At the r2SCAN+U+rVV10 level, NaLiMoBr$_{6}$ (sodium lithium molybdenum bromide) (space group P$\bar{3}$1c) shows a nearest neighbours (Mo–Br) of 2.56 Å, a nearest neighbours (Li–Br) of 2.69 Å and a nearest neighbours (Na–Br) of 2.91 Å.